Simulation summary

YPtSn (P-62m); r²SCAN; shear modulus G 60 GPa; Young's modulus 154 GPa
LuNiGa2 (Cmcm); r²SCAN; shear modulus G 65 GPa; Young's modulus 164 GPa
YNi4B (P6/mmm); r²SCAN; shear modulus G 83 GPa; Young's modulus 216 GPa
Ga7Sn8WF40 (P-1); r²SCAN; shear modulus G 19 GPa; Young's modulus 45 GPa
Ta5Mo2 (C2/m); r²SCAN; shear modulus G 81 GPa; Young's modulus 216 GPa
BiSbTeSe2 (R3m); r²SCAN+rVV10; shear modulus G 21 GPa; Young's modulus 51 GPa
In4As3P (Pmm2); r²SCAN; shear modulus G 30 GPa; Young's modulus 78 GPa
CuCrP2Se6 (CCPSe) (P21/c); r²SCAN+rVV10; shear modulus G 18 GPa; Young's modulus 46 GPa
L21 Pd2MnIn; r²SCAN; shear modulus G 34 GPa; Young's modulus 95 GPa
AgIn3P2Se2 (P-4m2); r²SCAN+rVV10; shear modulus G 20 GPa; Young's modulus 54 GPa
MoSi (P4/nmm); r²SCAN; shear modulus G 158 GPa; Young's modulus 388 GPa
Mg2Au (Pnma); r²SCAN; shear modulus G 24 GPa; Young's modulus 63 GPa
Ca8La8Mn7Fe8HfO48 (P1); r²SCAN+U; shear modulus G 94 GPa; Young's modulus 240 GPa
ZrCo2Si2 (I4/mmm); GGA-PBEsol; shear modulus G 119 GPa; Young's modulus 299 GPa
AgIn8 (I4/mmm); GGA-PBEsol; shear modulus G 8 GPa; Young's modulus 24 GPa
La4Ni3Au (Pmm2); r²SCAN; shear modulus G 15 GPa; Young's modulus 42 GPa